At the r2SCAN level, half-Heusler NdNiBi shows a formation energy of -0.74 eV/atom.
According to r2SCAN, LaTh2SbO4 [P4/mmm] has a volume of 19.0 Å³/atom.
At the LDA level, a silicon (111) surface strained by −3% with CH3 groups on two thirds of its sites and chlorine on the rest shows a grafting energy of -0.131 eV per site.
According to r2SCAN, WAl12(110) [Im-3, No. 204] (alternate slab termination) has a surface energy of 1.32 J/m2.